We ran r2SCAN on K3ScH4F2 (P-1) (remark: doubtful: the cell and its end members may not have kept one structure) and found that its ΔH_mix relative to K3ScF6 (C2/m) and K3ScH6 (C2/m) is -1.611 meV atom⁻¹.